First-principles data

Formula & Symmetry & Case & Theory & Remark & E$_{surf}$ [J/m2] \\
\hline
(110)-oriented tetragonal NbTa$_2$TiC$_4$ surface & P4/mmm, No. 123 & 11.0-Å-thick slab & PET-OMat-S (machine-learned potential) & - & 1.26 \\
V4WRu & P4/mmm & (110) surface, 8.4 Å film & DFT (PBEsol) & - & 3.13 \\
(100)-oriented monoclinic SnHfSe$_2$Te$_2$ surface & C2/m, No. 12 & 6.2-Å-thick slab & DFT (PBEsol) & - & 0.06 \\
(001)-oriented orthorhombic Rh$_3$V$_2$ surface & Immm, No. 71 & 20.6-Å-thick slab & r2SCAN meta-GGA & - & 2.24 \\
(100)-oriented tetragonal Sr$_2$Ba$_2$P$_2$O surface & I4/mmm, No. 139 & 7.2-Å-thick slab & DFT (PBEsol) & - & 0.87 \\
(11-20)-oriented trigonal ZnPd$_2$Ba$_6$ surface & P-31m, No. 162 & 11.8-Å-thick slab & HSE06 hybrid DFT & doubtful: it includes the strain energy of another functional's geometry & 0.44 \\
TaNi5 & C2/m & (110) surface, 12.8 Å film & vdW-DF3-opt2 & doubtful: it includes the strain energy of another functional's geometry & 2.83 \\
Hf2NiC & Cmcm & (001) surface, 8.4 Å film & BLYP & doubtful: it includes the strain energy of another functional's geometry & 2.09 \\